Calculated properties

[HSE06] Bi2Sc6PS3 in No. 12: cell volume per atom = 20.7 Å3/atom
[GGA-PBEsol] PdZrTe4 in No. 164: elastic stiffness constant C33 = 56.68 GPa, elastic stiffness constant C44 = 23.53 GPa, ρ0λ averaged over transport directions = 31.32 10⁻¹⁶ Ω m², ρλ perpendicular to the c-axis = 26.07 10⁻¹⁶ Ω m², (ρλ)_c = 52.38 10⁻¹⁶ Ω m², Poisson's ratio (Voigt–Reuss–Hill average) = 0.253
[GGA-PBEsol] Mo2N in No. 194: unit cell dimension a = 2.843 Å, cell length c = 10.12 Å, mass density = 9.660 g/cc, average nearest-neighbor distance = 2.151 Å; vs experiment: Mo2N (phase not stated): density 9.46 g/cm³
[rVV10] 1T-NbSe2 in No. 164, at 4 GPa: frequency of the lowest Γ-point optical mode (negative values denote imaginary frequencies) = 148.0 1/cm
[r²SCAN] ordered Cs0.5K1.5AuBi in No. 6: unit cell dimension a = 6.460 Å, b = 6.952 Å, cell length c = 7.163 Å, mass density = 5.811 g/cc, average nearest-neighbor distance = 3.154 Å, lattice angle β of the conventional cell = 109.4 degrees
[PBEsol+D3(BJ)] AgBC4P3N in No. 160 (remark: doubtful): hole effective mass (harmonic mean over directions) = 1.676 mₑ
[BEEF-vdW] Mo2Si in No. 129: DOS within ~0.2 eV of EF = 0.776 states/eV per atom
[HSE06] Co4NbSc in No. 216, (110) biaxial strain, ε = +2%: cell volume per atom = 12.8 Å3/atom
[LDA] NbTa5N6 in No. 44: DOS within ~0.4 eV of EF = 0.134 states/eV per atom
[ωB97X] ordered AlAs0.25Sb0.75 in No. 25, in the Ga4AsSb3 lattice: calculated energy gap = 5.72 eV
[r²SCAN] Ba2RhTaO6 in Fm-3m (remark: without LO-TO splitting): highest-frequency Γ mode without LO–TO splitting = 803 1/cm
[GW (G0W0 from r2SCAN)] In2SeS in P2/m: calculated energy gap = 2.21 eV
[GGA-PBEsol] ordered AgHgPSe1.5S2.5 in No. 1: cell volume per atom = 22.3 Å3/atom
[GGA-PBEsol] Ag3NbS2TeSe in Cm, +2% biaxial strain in the (001) plane, other dimensions held: static k value = 6.4
[HSE06] AlCo4Si3 in No. 229: bulk elastic modulus = 232 GPa
[r²SCAN] TlTeS in Cmcm, at 4.5 GPa: frequency of the lowest Γ-point optical mode (negative values denote imaginary frequencies) = 39.04 1/cm
[HSE06] HfPt2Zn in P4/mmm (remark: without LO-TO splitting): highest-frequency Γ mode without LO–TO splitting = 189 1/cm
[GGA-PBEsol] TaGeSe2 in No. 187: ρ0λ averaged over transport directions = 17.25 10⁻¹⁶ Ω m², ρλ perpendicular to the c-axis = 13.33 10⁻¹⁶ Ω m², (ρλ)_c = 41.94 10⁻¹⁶ Ω m², Poisson's ratio (Voigt–Reuss–Hill average) = 0.323
[GGA-PBEsol] SiSeS in I212121: enthalpy of formation = -0.53 eV/atom
[r2SCAN+D3(BJ)] ZrSe2I2 in No. 12, under biaxial strain of +2% in the (001) plane, other dimensions fixed (remark: without LO-TO splitting): highest-frequency Γ mode without LO–TO splitting = 320 1/cm
[PBEsol0] SnSr4S5 in No. 166: frequency of the lowest Γ-point optical mode (negative values denote imaginary frequencies) = 25.42 1/cm
[r2SCAN+rVV10] ZnCaSr2 in No. 99: calculated energy gap = 0.00 eV
[r2SCAN+rVV10] InBNAs in Amm2: electron effective mass = 0.25 mₑ
[PET-OMat-S (machine-learned potential)] RbCoSe2 in I-4m2: frequency of the lowest Γ-point optical mode (negative values denote imaginary frequencies) = 78.14 1/cm